Simulation summary

Q: What does DFT (LDA) give for HfIrAg2 (P4/mmm)?
A: The mean density of states in a window of roughly ±0.2 eV centred on EF is 0.775 states/eV per atom and the ⟨vF⟩ is 3.510 10⁵ m/s.

Q: What does AM05 give for cubic LiZnSb (remark: without LO-TO splitting)?
A: The maximum zone-center phonon frequency (no LO-TO splitting) is 286 1/cm.

Task: estimate the hybrid DFT (HSE06) result for MoCd₄ (Im3̄m).
Answer: mean atomic volume 28.5 Å3/atom

Q: What does DFT-PBEsol give for Au₃NbTe₄ (P4̄3m)?
A: The directional harmonic mean hole mass ⟨1/mh*⟩⁻¹ is 0.277 m0, the VRH shear modulus G is 17.70 GPa, the VRH-averaged elastic modulus E is 44.64 GPa, the c11 is 59.06 GPa and the c12 is 17.24 GPa.

Task: estimate the ωB97X result for Ca₂SeF₂ (I4/mmm).
Answer: theoretical electronic band gap 8.28 eV

Q: What does DFT-PBEsol give for BaSeBr (Immm) (remark: doubtful)?
A: The directional harmonic mean hole mass ⟨1/mh*⟩⁻¹ is 1.922 m0.

Q: What does BLYP give for PdAuPtSn₂ (P3m1)?
A: The mean atomic volume is 21.9 Å3/atom.

Q: What does DFT (r2SCAN) give for ScCuIn (F4̄3m) (remark: doubtful: two programs disagree under PBEsol)?
A: The electron-phonon mass enhancement parameter λ is 0.555.

Q: What does PET-MAD-S 1.6 (machine-learned potential) give for Ti₄RuPd (P4/mmm) (biaxial ε∥ = -2%, (001) plane) (remark: without LO-TO splitting)?
A: The maximum zone-center phonon frequency (no LO-TO splitting) is 317 1/cm.

Q: What does DFT-PBEsol give for KRbTl₂O₂ (Cm)?
A: The theoretical electronic band gap is 1.14 eV.

Q: What does OFR2 give for clinosafflorite (CoAs₂)?
A: The theoretical electronic band gap is 0.19 eV.
Experimentally, it has a band gap of 0.35 eV (thermal gap, approximate).

Task: estimate the PET-OMAD-S (machine-learned potential) result for Si2S3O (C2).
Answer: mean κ_lat (T = 300 K) 9.561 W/m-K and mean phonon thermal conductivity κph at 300 K, excluding phonon-isotope scattering 9.661 W/m-K

Task: estimate the DFT-PBEsol result for RbPtO₆Cl (P312) (-0.5% uniaxial deformation along [0001]).
Answer: lowest q = 0 optical phonon frequency ν_opt (minus sign if imaginary) 67.08 1/cm, ε∞ (isotropic average) 4.996, long-wavelength refractive index n∞ averaged over polarisation directions 2.235 and birefringence n∥ − n⊥ relative to the optic axis -0.848

Task: estimate the hybrid DFT (HSE06) result for half-Heusler HfPtGe (+3.6% [001] uniaxial strain, lateral dimensions fixed).
Answer: theoretical smallest direct gap 1.566 eV, strain energy per atom 16.99 meV/atom and stress along the uniaxial loading direction (positive for tension) 7.586 GPa

Task: estimate the hybrid DFT (HSE06) result for AgAlO2 (P63/mmc).
Answer: theoretical electronic band gap 2.89 eV
Measurements on AgAlO2 (β, cristobalite type) find a band gap of 2.95 eV.

Q: What does hybrid DFT (HSE06) give for Nb₆Cu₃Ag (Amm2)?
A: The mean density of states in a window of roughly ±0.4 eV centred on EF is 0.452 states/eV per atom and the energy relative to the composition-weighted average of Nb₃Cu₂ and Nb₃Ag₂ in their I4/mmm forms is 14.04 meV/atom.